formula & case & functional & remark & (-1/+1) transition level below the conduction band [eV] \\
\hline
F on O's site in amorphous InGaZnO4 of low density (5.53 g/cm³) & at an O site originally bonded to Zn at 2.07 Å, In at 2.09 Å, In at 2.15 Å, Zn at 2.17 Å & HSE06 & a learned potential made the glass; not checked against measurements; one site in one model; includes a lasting rearrangement of the glass & -0.55 \\